Computed values

* wurtzite AlN with silicon substituted on 12.5% of cation sites and a compensating cation-vacancy concentration of 4.17% of cation sites, no applied stress, one SQS realization with cell contents Al$_{40}$Si$_6$N$_{48}$, uniformly poled (one domain): HSE06 (remark: not checked against measurements) elastic constant C$_{11}$ 388 GPa, elastic constant C$_{12}$ 132 GPa, elastic constant C$_{13}$ 102 GPa, elastic constant C$_{33}$ 359 GPa, elastic constant C$_{44}$ 117 GPa
* (Zn, Si)-codoped w-GaN with Zn on 16.7% and Si on 16.7% of cation sites, (0001) film, equibiaxial strain -2%, one SQS realization (Ga$_{32}$Zn$_8$Si$_8$N$_{48}$), single polarization domain: r2SCAN (remark: not checked against measurements) elastic constant C$_{11}$ 389 GPa, elastic constant C$_{12}$ 162 GPa, elastic constant C$_{13}$ 107 GPa, elastic constant C$_{33}$ 431 GPa, elastic constant C$_{44}$ 92 GPa
* Er-doped polar orthorhombic Hf$_{0.5}$Zr$_{0.5}$O$_2$ (Pca2₁) with Er on 6.25% of cation sites and charge-compensating vacancies on 1.56% of O sites, film orientation (001), biaxial strain 0%, alloy model: one Hf$_{15}$Zr$_{15}$Er$_2$O$_{63}$ SQS, domain state: single, tensor axes: 1 = long axis, 3 = P direction from the fluorite reference: LDA (remark: not checked against measurements) elastic constant C$_{11}$ 396 GPa, elastic constant C$_{22}$ 391 GPa, elastic constant C$_{33}$ 381 GPa, elastic constant C$_{23}$ 135 GPa, elastic constant C$_{13}$ 133 GPa, elastic constant C$_{12}$ 167 GPa
* Sr-doped polar orthorhombic Hf$_{0.5}$Zr$_{0.5}$O$_2$ (Pca2₁) with Sr on 6.25% of cation sites and charge-compensating vacancies on 3.12% of O sites, film orientation (111), biaxial strain 0%, alloy model: one Hf$_{15}$Zr$_{15}$Sr$_2$O$_{62}$ SQS, domain state: single, tensor axes: 1 = long axis, 3 = P direction from the fluorite reference: LDA (remark: not checked against measurements) elastic constant C$_{11}$ 373 GPa, elastic constant C$_{22}$ 354 GPa, elastic constant C$_{33}$ 355 GPa, elastic constant C$_{23}$ 122 GPa, elastic constant C$_{13}$ 128 GPa, elastic constant C$_{12}$ 154 GPa
* Sc-doped wurtzite GaN with Sc on 8.33% of cation sites, (0001) film, equibiaxial strain 0%, one SQS realization (Ga$_{44}$Sc$_4$N$_{48}$), single polarization domain: r2SCAN+rVV10 (remark: not checked against measurements) elastic constant C$_{11}$ 339 GPa, elastic constant C$_{12}$ 139 GPa, elastic constant C$_{13}$ 109 GPa, elastic constant C$_{33}$ 353 GPa, elastic constant C$_{44}$ 90 GPa
* Ga-doped wurtzite AlN with Ga on 33.3% of cation sites, no applied stress, one SQS realization with cell contents Al$_{32}$Ga$_{16}$N$_{48}$, uniformly poled (one domain): LDA (remark: not checked against measurements) elastic constant C$_{11}$ 385 GPa, elastic constant C$_{12}$ 142 GPa, elastic constant C$_{13}$ 107 GPa, elastic constant C$_{33}$ 394 GPa, elastic constant C$_{44}$ 107 GPa
* FE-phase HfO$_2$ (Pca21) with [Al] = 12.5% of cation sites, compensating [V_O] = 3.12% of O sites and the dopants filling consecutive cation c-planes one by one, stress-free Hf$_{28}$Al$_4$O$_{62}$ cell, monodomain, 1 = long axis, 3 = polarization direction with fluorite as the nonpolar reference: r2SCAN (remark: not checked against measurements) elastic constant C$_{11}$ 264 GPa, elastic constant C$_{22}$ 379 GPa, elastic constant C$_{33}$ 381 GPa, elastic constant C$_{23}$ 125 GPa, elastic constant C$_{13}$ 67 GPa, elastic constant C$_{12}$ 107 GPa
* wurtzite AlN with Ca on 8.33% of the cation sites and Hf on 8.33% of the cation sites, (0001) film at -3% biaxial strain, one quasi-random Al40Ca4Hf4N48 cell, single domain: r2SCAN+rVV10 (remark: not checked against measurements) elastic constant C$_{11}$ 368 GPa, elastic constant C$_{12}$ 171 GPa, elastic constant C$_{13}$ 124 GPa, elastic constant C$_{33}$ 364 GPa, elastic constant C$_{44}$ 83 GPa
* wurtzite-type AlN, single-domain (0001) epitaxial film, 0% in-plane biaxial strain: LDA (remark: not checked against measurements) elastic constant C$_{11}$ 397 GPa, elastic constant C$_{12}$ 144 GPa, elastic constant C$_{13}$ 112 GPa, elastic constant C$_{33}$ 371 GPa, elastic constant C$_{44}$ 116 GPa
* polar orthorhombic (Pca21) Hf0.5Zr0.5O2 with Sc on 6.25% of the cation sites and compensating vacancies on 1.56% of the O sites, (111) film at 0% biaxial strain, one quasi-random Hf15Zr15Sc2O63 cell, single domain, axis 1 the long one and 3 along the polarization as counted from fluorite: r2SCAN+rVV10 (remark: not checked against measurements) elastic constant C$_{11}$ 381 GPa, elastic constant C$_{22}$ 394 GPa, elastic constant C$_{33}$ 393 GPa, elastic constant C$_{23}$ 131 GPa, elastic constant C$_{13}$ 116 GPa, elastic constant C$_{12}$ 152 GPa
* Pca2₁ Hf$_{0.5}$Zr$_{0.5}$O$_2$ with 25% Ti on the cation sites, zero external stress, one Hf$_{12}$Zr$_{12}$Ti$_8$O$_{64}$ SQS supercell, one domain, index 1 for the long axis and 3 for the polar axis, pointing along P relative to fluorite: PBEsol (remark: not checked against measurements) elastic constant C$_{11}$ 243 GPa, elastic constant C$_{22}$ 354 GPa, elastic constant C$_{33}$ 350 GPa, elastic constant C$_{23}$ 106 GPa, elastic constant C$_{13}$ 54 GPa, elastic constant C$_{12}$ 82 GPa
* polar orthorhombic (Pca21) HfO2 with Ba on 3.12% of the cation sites and compensating vacancies on 1.56% of the O sites, (001) film at -2% biaxial strain, one quasi-random Hf31BaO63 cell, single domain, axis 1 the long one and 3 along the polarization as counted from fluorite: LDA (remark: not checked against measurements) elastic constant C$_{11}$ 461 GPa, elastic constant C$_{22}$ 382 GPa, elastic constant C$_{33}$ 406 GPa, elastic constant C$_{23}$ 144 GPa, elastic constant C$_{13}$ 150 GPa, elastic constant C$_{12}$ 201 GPa
* (Na, In)-codoped w-ZnO with Na on 8.33% and In on 8.33% of cation sites, no applied stress, one SQS realization with cell contents Zn$_{40}$Na$_4$In$_4$O$_{48}$, uniformly poled (one domain): PBEsol (remark: not checked against measurements; the gap is narrow, which makes responses unsure) elastic constant C$_{11}$ 179 GPa, elastic constant C$_{12}$ 110 GPa, elastic constant C$_{13}$ 97 GPa, elastic constant C$_{33}$ 172 GPa, elastic constant C$_{44}$ 33 GPa
* (Mg, Mo)-codoped w-GaN with Mg on 6.25% and Mo on 2.08% of cation sites, no applied stress, one SQS realization with cell contents Ga$_{44}$Mg$_3$MoN$_{48}$, uniformly poled (one domain): r2SCAN+rVV10 (remark: not checked against measurements) elastic constant C$_{11}$ 342 GPa, elastic constant C$_{12}$ 133 GPa, elastic constant C$_{13}$ 98 GPa, elastic constant C$_{33}$ 363 GPa, elastic constant C$_{44}$ 91 GPa
* Sb-doped wurtzite GaN with Sb on 33.3% of cation sites, no applied stress, one SQS realization with cell contents Ga$_{32}$Sb$_{16}$N$_{48}$, uniformly poled (one domain): r2SCAN (remark: not checked against measurements) elastic constant C$_{11}$ 216 GPa, elastic constant C$_{12}$ 90 GPa, elastic constant C$_{13}$ 60 GPa, elastic constant C$_{33}$ 173 GPa, elastic constant C$_{44}$ 45 GPa
* La/F co-substituted polar orthorhombic Hf$_{0.5}$Zr$_{0.5}$O$_2$, La at 6.25% of the cation sublattice and F at 3.12% of the anion sublattice, zero external stress, one Hf$_{15}$Zr$_{15}$La$_2$O$_{62}$F$_2$ SQS supercell, one domain, index 1 for the long axis and 3 for the polar axis, pointing along P relative to fluorite: PBEsol (remark: not checked against measurements) elastic constant C$_{11}$ 338 GPa, elastic constant C$_{22}$ 368 GPa, elastic constant C$_{33}$ 361 GPa, elastic constant C$_{23}$ 131 GPa, elastic constant C$_{13}$ 111 GPa, elastic constant C$_{12}$ 141 GPa